{"compound": "In1 Np2 Pd2", "space_group": "P4/mbm", "method": "rVV10", "remark": "not the ground state", "largest atomic spin magnetic moment [μB]": 3.392}
{"compound": "Cd1 K1 Li1 O2", "space_group": "C2/m", "method": "HSE06", "bulk modulus [GPa]": 54}
{"compound": "(0 1 0) Ga2 La1 Sr1 surface", "space_group": "P21/m", "system": "d_slab = 10.8 Å", "method": "r²SCAN+SOC", "density of states within about 0.2 eV of the Fermi energy [states/eV per atom]": 0.846}
{"compound": "C1 Ge5 Si2", "space_group": "Pm", "method": "r²SCAN+D3(BJ)-ATM", "density of states within about 0.4 eV of the Fermi energy [states/eV per atom]": 0.085}
{"compound": "(1 0 0) Pd2 Zn5 surface", "space_group": "P4/mbm", "system": "d_slab = 13.1 Å", "method": "MACE-MPA-0 (machine-learned potential)", "surface energy γ [J/m²]": 1.04}
{"compound": "Mg2ZnGa9", "space_group": "P4/mmm", "method": "r²SCAN", "a [Å]": 4.117, "unit cell dimension c [Å]": 12.36}
{"compound": "(1 0 1) V4 W3 surface", "space_group": "I4/mmm", "system": "d_slab = 9.1 Å", "method": "optB88-vdW", "density of states within about 0.2 eV of the Fermi energy [states/eV per atom]": 1.067}
{"compound": "Ag4 Ti1", "space_group": "I4/m", "method": "EAM (force field)", "bulk modulus [GPa]": 104}
{"compound": "Al3 Hf2 Ru1", "space_group": "R-3m", "method": "LAK", "density of states within about 0.4 eV of the Fermi energy [states/eV per atom]": 0.668}
{"compound": "(11-20) Al6 Ni1 Rh3 surface", "space_group": "P3m1", "system": "d_slab = 4.1 Å", "method": "r²SCAN", "surface energy γ [J/m²]": 1.75}
{"compound": "AlVO4", "space_group": "Cmcm", "system": "(110) surface, 9.1 Å film", "method": "r²SCAN", "ionization energy [eV]": 8.07}
{"compound": "Hf1 N2 Zr1", "space_group": "P-6m2", "method": "LDA", "density of states within about 0.4 eV of the Fermi energy [states/eV per atom]": 0.260}
{"compound": "(0 1 0) As1 Bi1 S3 surface", "space_group": "Pnma", "system": "d_slab = 3.8 Å", "method": "HISS", "ionization energy [eV]": 6.41}
{"compound": "Cu2 O5 Sr3", "space_group": "Immm", "method": "r²SCAN", "volume [Å³/atom]": 13.9}
{"compound": "SrIn2Bi", "system": "(100) film, about 10 Å thick (on the ordered crystal's own axes), with Ga for the outermost In", "method": "HSE06", "computed electronic band gap [eV]": 0.00}
{"compound": "Pb8 S1 Se3 Te4", "space_group": "R-3m", "system": "Va_Pb⁰ (next to 3 Se and 3 Te), 32-atom simulation cell, with respect to the elemental phases", "method": "HSE06", "remark": "doubtful: it includes the strain energy of another functional's geometry", "formation enthalpy [eV]": 2.59}